Simulation summary

crystal & space group & functional & remark & net magnetization [Bohr magnetons per atom] \\
\hline
NaBiFeTaO₆ & R3, no. 146 & r2SCAN+U & - & 0.0 \\
VMo₃N₄ & P6₃mc, no. 186 & r2SCAN & - & 0.0 \\
Hf₃NH₄ & R3̄m, no. 166 & PBEsol & - & 0.0 \\
MgGa₁₁Nb₃O₂₄ & Cm, no. 8 & r2SCAN & - & 0.0 \\
W₆OsPt & Pm3̄, no. 200 & r2SCAN & - & 0.0 \\
GdAlWO₆ & Pna2₁, no. 33 & r2SCAN & the magnetic order is undecided & 0.0 \\
Re₂B & P6₃/mmc, no. 194 & r2SCAN & - & 0.0 \\
ZrMo₂O₈ & C2/m, no. 12 & vdW-DF3-opt2 & - & 0.0 \\
ZrNb₅ & P3̄m1, no. 164 & r2SCAN+rVV10 & - & 0.0 \\
Dy₂MgTiO₆ & P2₁/c, no. 14 & r2SCAN+rVV10 & 4f moments left out & 0.0 \\
MgTa₂S₄ & Pnnm, no. 58 & HSE06 & - & 0.0 \\
AgGeS & P3̄m1, no. 164 & HSEsol & - & 0.0 \\
Ca₄TlPb₃ & Im3̄m, no. 229 & PBEsol & - & 0.0 \\
MgAl₄SiP₆ & C222, no. 21 & r2SCAN & - & 0.0 \\
BiInSi₂Te₆ & R3, no. 146 & r2SCAN+rVV10 & - & 0.0 \\
MgZr₂H₆ & R3̄m, no. 166 & PBEsol & - & 0.0 \\
BONH2 & Pna21 & r2SCAN & - & 0.0 \\
InGa₂Al₁₀Sb₁₁As₂ & C2, no. 5 & r2SCAN & - & 0.0 \\
Ra₂BaNiO₄ & P4/nmm, no. 129 & r2SCAN+U & - & 0.0 \\
AlSi2As & P3m1 & r2SCAN & - & 0.0 \\
ZnSc9N10 & P4/m & r2SCAN & the magnetic order is undecided & 0.0 \\
BaLaSbSe & P4/mmm & HSE06 & - & 0.0 \\
Mo₂O₄(P₂O₇) & Cc, no. 9 & r2SCAN+U & - & 0.0 \\
InGa7O12 & P-1 & HSE06 & - & 0.0 \\
CsRb₂VTe₄ & Cmc2₁, no. 36 & r2SCAN+rVV10 & - & 0.0 \\
Ba₃Nb₅O₁₄N & Pc, no. 7 & r2SCANh & - & 0.0 \\
Gd₂Cu₂O₅ & Pbam, no. 55 & r2SCAN & - & 0.0 \\
ScNbB₄ & P6/mmm, no. 191 & r2SCAN & - & 0.0 \\
RbKAs & R3̄m, no. 166 & r2SCAN & - & 0.0 \\
NiMn4O5 & I4/m & r2SCAN+U & - & 0.0 \\
Na₂MgNb₄O₈ & R3̄m, no. 166 & HSE06 & - & 0.0 \\
CaP₃NOF₁₈ & P1, no. 1 & r2SCAN+rVV10 & - & 0.0 \\